* a bilayer of GaSe-type GaInS2 (S-In-Ga-S from the bottom) on HfSe2 midway between AbC AccA and AbC BaaB stacking, sites lettered from the bottom, anions in capitals, strained to a common lattice: r2SCAN+rVV10 (remark: not checked against measurements) energy relative to AbC AccA stacking 19.41 meV per unit cell, interlayer spacing between the facing atomic planes 3.235 Å, electrostatic potential step (vacuum above minus below) 366.8 mV